Simulation summary

When RhCaSrSi (R3m) is calculated with r²SCAN+rVV10, the NN Rh–Si separation is 2.38 angstrom, the NN Ca–Si separation is 3.07 angstrom and the NN Sr–Rh separation is 3.22 angstrom.
We ran r²SCAN+U+rVV10 on VMg$_3$Cl$_8$ (R$\bar{3}$m) and found that its NN Mg–Cl separation is 2.50 angstrom and its NN V–Cl separation is 2.50 angstrom.
We ran r²SCAN+rVV10 on SnHgAg$_2$TeSe$_3$ (Cm) and found that its NN Sn–Se separation is 2.55 angstrom, its NN Ag–Se separation is 2.60 angstrom, its NN Hg–Se separation is 2.70 angstrom and its NN Hg–Te separation is 2.77 angstrom.
When Ti4O7 (P1) is calculated with r²SCAN+U, the NN Ti–O separation is 1.83 angstrom.
When Sn$_2$BeMgAs$_4$ (I$\bar{4}$) is calculated with r²SCAN+rVV10, the NN Be–As separation is 2.28 angstrom, the NN Mg–As separation is 2.57 angstrom and the NN Sn–As separation is 2.61 angstrom.
When ZnSrSbBr (R$\bar{3}$m) is calculated with r²SCAN+rVV10, the NN Zn–Sb separation is 2.70 angstrom and the NN Sr–Br separation is 3.03 angstrom.
When NiO$_2$ (P6$_3$mc) is calculated with r²SCAN+U+rVV10, the NN Ni–O separation is 1.86 angstrom.
We ran r²SCAN+rVV10 on BeTe (R$\bar{3}$m) and found that its NN Be–Te separation is 2.45 angstrom.
We ran r2SCAN on pyrochlore Ir$_2$Y$_2$O$_7$ and found that its NN Ir–O separation is 2.00 angstrom and its NN Y–O separation is 2.20 angstrom.
We ran r²SCAN+U+rVV10 on Cr2O5 (Cmcm) and found that its NN Cr–O separation is 1.54 angstrom.
We ran r²SCAN+rVV10 on Ba2SrZn2Ge2 (R-3m) and found that its NN Zn–Ge separation is 2.52 angstrom, its NN Sr–Zn separation is 3.37 angstrom and its NN Ba–Ge separation is 3.43 angstrom.
We ran r2SCAN on cubic V$_4$GaSe$_8$ and found that its NN Ga–Se separation is 2.41 angstrom and its NN V–Se separation is 2.43 angstrom.
We ran r²SCAN+rVV10 on C$_6$H$_5$Ag$_2$BrO$_5$S (P2$_1$/c) and found that its NN Ag–O separation is 2.19 angstrom and its NN Ag–C separation is 2.42 angstrom.
We ran r²SCAN+rVV10 on Ra(AsF6)2 (P1) and found that its NN As–F separation is 1.68 angstrom and its NN Ra–F separation is 2.83 angstrom.
We ran r²SCAN+rVV10 on minyulite (KAl$_2$(PO$_4$)$_2$(OH)·4H$_2$O) and found that its NN H–O separation is 0.96 angstrom, its NN P–O separation is 1.53 angstrom, its NN Al–O separation is 1.82 angstrom and its NN K–O separation is 2.76 angstrom.
We ran r2SCAN on pyrochlore Nb$_2$Ca$_2$O$_7$ and found that its NN Nb–O separation is 1.97 angstrom and its NN Ca–O separation is 2.26 angstrom.
When WCu$_2$O$_4$ (P$\bar{1}$) is calculated with r2SCAN, the NN W–O separation is 1.74 angstrom and the NN Cu–O separation is 1.84 angstrom.
We ran r²SCAN+rVV10 on AsTeAt (P3m1) and found that its NN As–Te separation is 2.81 angstrom and its NN As–At separation is 3.11 angstrom.
When PdBa$_4$As (P2/m) is calculated with r²SCAN+rVV10, the NN Ba–Pd separation is 3.17 angstrom and the NN Ba–As separation is 3.20 angstrom.
We ran r²SCAN+U on MgZn2V3O8 (C2/m) and found that its NN V–O separation is 1.94 angstrom, its NN Zn–O separation is 1.94 angstrom and its NN Mg–O separation is 2.04 angstrom.
We ran r2SCAN on V$_4$Ba$_3$O$_{13}$ (C2/c) and found that its NN V–O separation is 1.65 angstrom and its NN Ba–O separation is 2.68 angstrom.
We ran r²SCAN+rVV10 on PaSbSe$_4$ (C2/m) and found that its NN Pa–Se separation is 2.74 angstrom and its NN Sb–Se separation is 2.86 angstrom.
We ran r2SCAN on Ba$_5$Ta$_2$O$_{11}$ (C2/c) and found that its O–O nearest-neighbor distance is 1.49 angstrom, its NN Ta–O separation is 1.90 angstrom and its NN Ba–O separation is 2.57 angstrom.
When Cu5Cr2O10 (P-1) is calculated with r2SCAN, the NN Cr–O separation is 1.62 angstrom and the NN Cu–O separation is 1.89 angstrom.